DFT (PBEsol) predicts that a W_Ge center in MnCoGe (P6_3/mmc) (1/12 substitution) has a length of lattice vector a of 4.027 Å, a c lattice constant of 5.003 Å, a mean distance between the dopant and its 11 nearest neighbours of 2.550 Å and a change in average atomic volume of -0.055 %.
r2SCAN+rVV10 gives the (110) surface plane of Ti4Co5Ag (P4/mmm) (slab thickness = 6.3 Å) (remark: doubtful: it includes the strain energy of another functional's geometry) a surface energy of 2.32 J/m^2.
HISS predicts that As substituting for S (next to 1 Cu, 1 Mn and 2 Zr) in CuMnZrS4 (Imma) (1 in 16) has a net spin magnetic moment per cell of 15 μB and a largest atomic spin magnetic moment of 4.250 μB.
DFT (PBEsol) predicts that an Ag_Pd center (5-fold site) in La2Pd3ZnSn4 (C222) (1/9 substitution) has a substitution energy E_sub of 1.12 eV.
HSE06 hybrid DFT gives a film, in (010) orientation, of MgSc3Zn (~10 Å slab cut parallel to the {001} planes of the tetragonal parent structure) a workfunction of 3.32 eV.
DFT (PBEsol) gives a Ta_La center (3-fold site) in LaB2C (R-3m) (1/6 substitution) an electronic density of states near the Fermi level (within about 0.4 eV) of 0.250 states/eV per atom.
HSE06 hybrid DFT predicts that the (001) surface plane of Rh2AsSb (P2_1/c) (slab thickness = 11.5 Å) (remark: doubtful: it includes the strain energy of another functional's geometry) has a surface energy of 1.53 J/m^2.
r2SCAN meta-GGA predicts that a neutral V_Ag center (site 2 of 2) in Sc5Ag4In (P4/mmm) (calculated in a cell of 40 atoms) has a mean outward NN displacement Δr around the defect of -0.083 Å and a greatest distance moved by any host atom of 0.146 Å.
DFT (PBEsol) gives P substituting for Se in Rb2ZnGeSe4 (I-42m) (1 in 16) a theoretical HOMO-LUMO gap of 0.084 eV.
HSE06 hybrid DFT predicts that an As_P center (next to 4 N) in P4N6O (Pnnm) (1/16 substitution) has a theoretical widest gap in the density of states around E_F of 5.829 eV and a theoretical HOMO-LUMO gap of 5.829 eV.
BEEF-vdW gives the (100) surface of Cu2BSe3 (Cmc21) (16.4 Å film) (remark: doubtful: it includes the strain energy of another functional's geometry) a surface energy of 0.30 J/m^2.
HSE06 hybrid DFT gives a film, in (110) orientation, of MgNbCo2 (≈11 Å thick, Mg → Ag substitution at the outermost Mg sites) a theoretical band gap of 0.00 eV.
BEEF-vdW predicts that a free-standing 2D crystal of 1T-PdSe2 (layer count 1) has an electron affinity χ of 5.05 eV. When PdSe2 (Pbca) is measured, the electron affinity is 4.35 eV (nanostructure, 10.5 nm thick nanosheet).
HSE06 hybrid DFT predicts that a neutral K-on-Pb antisite in K2PbHfSe4 (P2/m) (32-atom cell, from the pure elements) (remark: doubtful: it includes the strain energy of another functional's geometry) has a ΔE_f of -0.03 eV.
HSE06 hybrid DFT predicts that a neutral Al_Sb center (site 1 of 4) in Ga4AlAsSb4 (Imm2) (30-atom cell, μ_i = μ_i(pure element)) (remark: doubtful: it includes the strain energy of another functional's geometry) has a ΔE_f of 2.66 eV.
HSE12s predicts that ZrTaIr2 (P4/mmm) has an electronic density of states near the Fermi level (within about 0.2 eV) of 0.594 states/eV per atom and a ⟨v_F⟩ of 4.562 10⁵ m/s.